ordered Sr0.5Ca0.5Ga2 (#71)
functional: r²SCAN
Ga 4s PDOS per atom integrated over occupied states: 1.1
barycentre of the filled part of the Ga 4s band referenced to the Fermi energy: -6.57 eV
Ga 4p PDOS per atom integrated over occupied states: 2.6
barycentre of the filled part of the Ga 4p band referenced to the Fermi energy: -2.23 eV

VMnCo2 (#123)
functional: r²SCAN
V 3d PDOS per atom integrated over occupied states: 3.9
barycentre of the filled part of the V 3d band referenced to the Fermi energy: -2.38 eV
Mn 3d PDOS per atom integrated over occupied states: 5.8
barycentre of the filled part of the Mn 3d band referenced to the Fermi energy: -2.48 eV
Co 3d PDOS per atom integrated over occupied states: 7.8
barycentre of the filled part of the Co 3d band referenced to the Fermi energy: -2.58 eV

tantalum trialuminide (#139)
functional: r²SCAN
Ta 5d PDOS per atom integrated over occupied states: 4.5
barycentre of the filled part of the Ta 5d band referenced to the Fermi energy: -2.73 eV
Al 3p PDOS per atom integrated over occupied states: 2.1
barycentre of the filled part of the Al 3p band referenced to the Fermi energy: -4.49 eV

LaPd4Cu (Cmmm)
functional: r²SCAN
Cu 3d PDOS per atom integrated over occupied states: 9.7
barycentre of the filled part of the Cu 3d band referenced to the Fermi energy: -2.36 eV

La2AuSn (#11)
functional: r²SCAN
Sn 5s PDOS per atom integrated over occupied states: 1.4
barycentre of the filled part of the Sn 5s band referenced to the Fermi energy: -7.17 eV
Sn 5p PDOS per atom integrated over occupied states: 3.1
barycentre of the filled part of the Sn 5p band referenced to the Fermi energy: -1.70 eV

HfZrRh2Bi2 (Pm)
functional: r²SCAN
Hf 5d PDOS per atom integrated over occupied states: 2.9
occupied Hf 5d band center relative to the valence band maximum: -2.29 eV
Zr 4d PDOS per atom integrated over occupied states: 2.9
occupied Zr 4d band center relative to the valence band maximum: -2.16 eV
Rh 4d PDOS per atom integrated over occupied states: 8.4
occupied Rh 4d band center relative to the valence band maximum: -2.76 eV

Ba4WN4Cl2 (#11)
functional: r2SCAN+rVV10
Cl 3p PDOS per atom integrated over occupied states: 5.7
occupied Cl 3p band center relative to the valence band maximum: -4.08 eV

Sc4IrZn2Al (#166)
functional: r²SCAN
Al 3p PDOS per atom integrated over occupied states: 2.9
barycentre of the filled part of the Al 3p band referenced to the Fermi energy: -2.30 eV

PuTaO6 (C2/m)
functional: r2SCAN+U
O 2p PDOS per atom integrated over occupied states: 4.5
occupied O 2p band center relative to the valence band maximum: -2.25 eV

CsMgF3 (Pm-3m)
functional: r²SCAN
Cs 5p PDOS per atom integrated over occupied states: 5.9
occupied Cs 5p band center relative to the valence band maximum: -3.69 eV
F 2p PDOS per atom integrated over occupied states: 5.8
occupied F 2p band center relative to the valence band maximum: -1.14 eV

C17H17BrO3 (#2)
functional: r2SCAN+rVV10
C 2p PDOS per atom integrated over occupied states: 2.8
occupied C 2p band center relative to the valence band maximum: -4.58 eV
H 1s PDOS per atom integrated over occupied states: 0.7
occupied H 1s band center relative to the valence band maximum: -5.15 eV
O 2p PDOS per atom integrated over occupied states: 4.5
occupied O 2p band center relative to the valence band maximum: -3.67 eV

Dion–Jacobson CsLaTa2O7
functional: r²SCAN
Cs 5p PDOS per atom integrated over occupied states: 6.0
occupied Cs 5p band center relative to the valence band maximum: -6.17 eV
La 5d PDOS per atom integrated over occupied states: 1.1
occupied La 5d band center relative to the valence band maximum: -2.74 eV
La 4f PDOS per atom integrated over occupied states: 0.2
occupied La 4f band center relative to the valence band maximum: -1.67 eV

LiZnIn2Br5 (#36)
functional: r2SCAN+rVV10
Zn 3d PDOS per atom integrated over occupied states: 10
occupied Zn 3d band center relative to the valence band maximum: -7.40 eV
In 5s PDOS per atom integrated over occupied states: 1.9
occupied In 5s band center relative to the valence band maximum: -2.80 eV
In 5p PDOS per atom integrated over occupied states: 0.9
Br 4p PDOS per atom integrated over occupied states: 5.5

Ba6Co2ON6 (#148)
functional: r²SCAN
Ba 5p PDOS per atom integrated over occupied states: 5.9
barycentre of the filled part of the Ba 5p band referenced to the Fermi energy: -13.44 eV
Co 3d PDOS per atom integrated over occupied states: 7.1
barycentre of the filled part of the Co 3d band referenced to the Fermi energy: -4.28 eV
O 2p PDOS per atom integrated over occupied states: 5.3
barycentre of the filled part of the O 2p band referenced to the Fermi energy: -3.52 eV

BaCa2Zn2Si2 (#166)
functional: r²SCAN
Ba 5p PDOS per atom integrated over occupied states: 6.0
barycentre of the filled part of the Ba 5p band referenced to the Fermi energy: -14.18 eV
Zn 3d PDOS per atom integrated over occupied states: 10
barycentre of the filled part of the Zn 3d band referenced to the Fermi energy: -8.02 eV
Si 3p PDOS per atom integrated over occupied states: 4.2
barycentre of the filled part of the Si 3p band referenced to the Fermi energy: -2.73 eV

Na6O(AsO4)Cl (#216)
functional: r²SCAN
Cl 3p PDOS per atom integrated over occupied states: 5.7
occupied Cl 3p band center relative to the valence band maximum: -2.36 eV

Cm4Rh3Cu (#25)
functional: r²SCAN
Cm 6d orbital occupancy per atom: 2.1
Cm 6d band centre vs. EF (occupied states): -2.41 eV
Cm 5f orbital occupancy per atom: 7.1
Cm 5f band centre vs. EF (occupied states): -3.35 eV
Rh 4d PDOS per atom integrated over occupied states: 8.4
barycentre of the filled part of the Rh 4d band referenced to the Fermi energy: -2.40 eV

LaAu2Ge2 (P4/nmm)
functional: r²SCAN
La 5d PDOS per atom integrated over occupied states: 2.1
barycentre of the filled part of the La 5d band referenced to the Fermi energy: -2.73 eV
La 4f PDOS per atom integrated over occupied states: 0.2
barycentre of the filled part of the La 4f band referenced to the Fermi energy: -1.89 eV
Au 5d PDOS per atom integrated over occupied states: 9.5
barycentre of the filled part of the Au 5d band referenced to the Fermi energy: -5.37 eV

CsHgCdF6 (#12)
functional: r²SCAN
Cs 5p PDOS per atom integrated over occupied states: 6.0
occupied Cs 5p band center relative to the valence band maximum: -5.22 eV
Hg 5d PDOS per atom integrated over occupied states: 9.5
occupied Hg 5d band center relative to the valence band maximum: -4.96 eV
Cd 4d PDOS per atom integrated over occupied states: 9.9
occupied Cd 4d band center relative to the valence band maximum: -5.31 eV

Ti5TaZn4 (#123)
functional: r²SCAN
Ti 3d PDOS per atom integrated over occupied states: 3.1
barycentre of the filled part of the Ti 3d band referenced to the Fermi energy: -1.38 eV
Ta 5d PDOS per atom integrated over occupied states: 4.2
barycentre of the filled part of the Ta 5d band referenced to the Fermi energy: -1.50 eV
Zn 3d PDOS per atom integrated over occupied states: 9.9
barycentre of the filled part of the Zn 3d band referenced to the Fermi energy: -7.29 eV

Sr2Pd7Al12 (P-6)
functional: r²SCAN
Pd 4d PDOS per atom integrated over occupied states: 9.3
barycentre of the filled part of the Pd 4d band referenced to the Fermi energy: -3.97 eV
Al 3p PDOS per atom integrated over occupied states: 2.2
barycentre of the filled part of the Al 3p band referenced to the Fermi energy: -3.42 eV

Y2Mn12P7 (P-6)
functional: r²SCAN
Y 4d PDOS per atom integrated over occupied states: 2.4
barycentre of the filled part of the Y 4d band referenced to the Fermi energy: -3.28 eV
Mn 3d PDOS per atom integrated over occupied states: 5.8
barycentre of the filled part of the Mn 3d band referenced to the Fermi energy: -2.78 eV
P 3p PDOS per atom integrated over occupied states: 4.0
barycentre of the filled part of the P 3p band referenced to the Fermi energy: -4.78 eV

NaV5Se8 (Cm)
functional: r²SCAN
V 3d PDOS per atom integrated over occupied states: 3.7
occupied V 3d band center relative to the valence band maximum: -1.89 eV
Se 4p PDOS per atom integrated over occupied states: 4.7
occupied Se 4p band center relative to the valence band maximum: -3.24 eV

Lu3RuO7 (#38)
functional: r²SCAN
O 2p PDOS per atom integrated over occupied states: 4.9
occupied O 2p band center relative to the valence band maximum: -2.68 eV